Computed values

crystal; space group; case; method; remark; result
Ca2PbSnO6; P21/c; -; PBEsol; -; static relative permittivity 31.4
MgHgS2; R-3m; at 2 GPa; HSE06; -; calculated minimum direct energy gap 3.044 eV
CuBOSe; Cc, monoclinic; -; PBEsol; without LO-TO splitting; highest phonon wavenumber at q = 0 (without LO–TO splitting) 1146 cm^-1
CrGa2S4; P-3m1; +1.5% biaxial strain in the (0001) plane; rVV10; without LO-TO splitting; highest phonon wavenumber at q = 0 (without LO–TO splitting) 338 cm^-1
ordered BaI0.5Br1.5; P-4m2, tetragonal; -; PET-OMat-S+D3(BJ) (machine-learned potential); -; "G_Hill 7.57 GPa; Young's modulus E in the Hill approximation 20.55 GPa; highest phonon frequency at q = 0 for the cell used in the calculation 111.0 cm^-1; energy relative to the composition-weighted average of BaI2 and BaBr2 in their Fm-3m forms 17.11 meV per atom; Poisson's ratio from the Hill-averaged bulk and shear moduli 0.358; polycrystalline P-wave velocity 2.786 km/s"
ZnGa3Ir4; P4/mmm, tetragonal; -; r2SCAN; -; electron-phonon resistivity at 300 K 5.0 uOhm cm
Pt3SSe2Te3; P3m1, trigonal; -; rVV10; -; bulk modulus K 54 GPa
Mg3Ti4; P6/mmm, hexagonal; cell parameters taken from Ti4Al3; SCAN; -; density of states N(E) averaged over approximately EF ± 0.2 eV 1.322 states/eV per atom
HfPdGe; F-43m; -; PBEsol; -; E_f -0.78 eV per atom
ZnCdH2O2F2; Pm; -; r2SCAN+D3(BJ)-ATM; -; E_f -1.75 eV per atom
NaAuSrSe2; P2/c; -; r2SCAN; -; E_f -1.37 eV per atom
InMg2SrGe; I4mm, tetragonal; -; HSE06; -; density of states N(E) averaged over approximately EF ± 0.2 eV 0.232 states/eV per atom